At the GGA-PBEsol level, Sr$_{2}$BaO$_{3}$ (space group P$\bar{3}$m1) (-1% uniaxial deformation along [0001]) shows an average lateral strain of 0.286 %. According to GGA-PBEsol, NiFe (space group R-3m) (-0.5% uniaxial strain along [0001]) has an average lateral strain of 0.107 %. According to GGA-PBE, Cd6HgTe7 (space group R3m) (+1.5% uniaxial strain along [0001]) has an average lateral strain of -0.410 %. At the GGA-PBE level, Zr2OsCu (space group P4/mmm) (+0.8% uniaxial strain along [110]) shows an average lateral strain of -0.281 %. At the r²SCAN level, LiAgCl2 (space group R-3m) (-3% uniaxial strain along [0001]) shows an average lateral strain of 1.260 %. According to GGA-PBEsol, NiTeSe (space group P3m1) (-1% uniaxial deformation along [0001]) has an average lateral strain of 0.210 %. At the GGA-PBEsol level, VMo4Si10 (space group I4/mmm) (+1.6% uniaxial strain along [001]) shows an average lateral strain of -0.292 %. According to GGA-PBE, Hg$_{2}$SeTe (space group R3m) (+1% uniaxial deformation along [0001]) has an average lateral strain of -0.282 %. According to GGA-PBEsol, GeSi$_{2}$ (space group P$\bar{3}$m1) (+2.4% uniaxial deformation along [1$\bar{1}$00]) has an average lateral strain of -0.480 %. At the GGA-PBE level, TiAs (space group P63/mmc) (-1.5% uniaxial strain along [1-100]) shows an average lateral strain of 0.439 %. At the GGA-PBEsol level, Hg$_{5}$SSe$_{4}$ (space group R3m) (-1% uniaxial deformation along [0001]) shows an average lateral strain of 0.319 %. According to GGA-PBE, B2S2Te (space group I41md) (-2.4% uniaxial strain along [110]) has an average lateral strain of 0.507 %. At the GGA-PBEsol level, CrCdSe$_{2}$ (space group R3m) (-1% uniaxial deformation along [11$\bar{2}$0]) shows an average lateral strain of 0.419 %. At the GGA-PBEsol level, Al$_{4}$In$_{3}$P$_{3}$As$_{4}$ (space group R3m) (-1.6% uniaxial deformation along [0001]) shows an average lateral strain of 0.377 %. At the GGA-PBEsol level, AlInO$_{3}$ (space group P6$_{3}$/mmc) (+1% uniaxial deformation along [0001]) shows an average lateral strain of -0.299 %. At the GGA-PBEsol level, Al$_{6}$Zr$_{3}$Hf$_{3}$C$_{10}$ (space group P$\bar{3}$m1) (-3% uniaxial deformation along [0001]) shows an average lateral strain of 0.589 %. According to GGA-PBEsol, SrTi2B2O7 (space group R32) (+3% uniaxial strain along [11-20]) has an average lateral strain of -1.241 %. According to GGA-PBE, NiMnBa$_{2}$O$_{6}$ (space group P4/mmm) (+0.5% uniaxial deformation along [110]) has an average lateral strain of -0.177 %. At the GGA-PBEsol level, wurtzite cadmium sulfide (+1.2% uniaxial deformation along [0001]) shows an average lateral strain of -0.386 %. According to r²SCAN, SnInAg$_{9}$Au (space group P4mm) (-1% uniaxial deformation along [001]) has an average lateral strain of 0.383 %. At the GGA-PBEsol level, Mo$_{2}$Hf$_{2}$CN$_{3}$ (space group P$\bar{6}$m2) (+3% uniaxial deformation along [11$\bar{2}$0]) shows an average lateral strain of -0.677 %. According to r²SCAN, Ga$_{2}$NP (space group P3m1) (+1.2% uniaxial deformation along [0001]) has an average lateral strain of -0.235 %. At the GGA-PBE level, MAX-phase GaTa$_{2}$C (+0.5% uniaxial deformation along [0001]) shows an average lateral strain of -0.172 %. According to GGA-PBE, NiMnCs$_{2}$I$_{6}$ (space group P$\bar{3}$m1) (-2.4% uniaxial deformation along [1$\bar{1}$00]) has an average lateral strain of 0.595 %. According to GGA-PBEsol, C14 Mn$_{2}$Ti (-3% uniaxial deformation along [1$\bar{1}$00]) has an average lateral strain of 1.194 %. At the GGA-PBEsol level, AlGa3N4 (space group P3m1) (-0.75% uniaxial strain along [11-20]) shows an average lateral strain of 0.184 %. According to GGA-PBEsol, HfTi3AlN3 (space group P-6m2) (-2% uniaxial strain along [11-20]) has an average lateral strain of 0.454 %. According to GGA-PBE, SrPbSn2O6 (space group I-42m) (+2% uniaxial strain along [001]) has an average lateral strain of -0.612 %. According to LDA, δ2-molybdenum mononitride (+2% uniaxial deformation along [1$\bar{1}$00]) has an average lateral strain of -0.480 %. At the PBE+D3(BJ) level, W3MoS2Se6 (space group P3m1) (-2.4% uniaxial strain along [11-20]) shows an average lateral strain of 0.397 %. At the GGA-PBEsol level, LuYO$_{3}$ (space group R3c) (-1.5% uniaxial deformation along [11$\bar{2}$0]) shows an average lateral strain of 0.546 %. According to r²SCAN, Ga2AlAs2Sb (space group P3m1) (+1% uniaxial strain along [11-20]) has an average lateral strain of -0.224 %.